MACE-MPA-0 (machine-learned potential) run on Ti₃TeSe₂ (space group C2/m) (remark: doubtful: it includes the strain energy of another functional's geometry) finished: ΔE_mix vs. P4/nmm TiTe and P4/nmm TiSe = 11.59 meV/atom